First-principles data

formula	symmetry	theory	result	observed
YNbO4	P-4m2	GW (G0W0 from PBE)	calculated E_gap 2.87 eV	YNbO4 (C2/c): optical gap 4.3 eV (luminescence excitation spectrum)
Ag6PAs	P4/mmm	PBE	atomic volume 17.6 Å^3/atom	-
GaAlO3	I4/mcm	SCAN	m_e* 0.21 mₑ	-
AgCuSn	I4/mmm, tetragonal	r²SCAN	atomic volume 18.4 Å^3/atom	-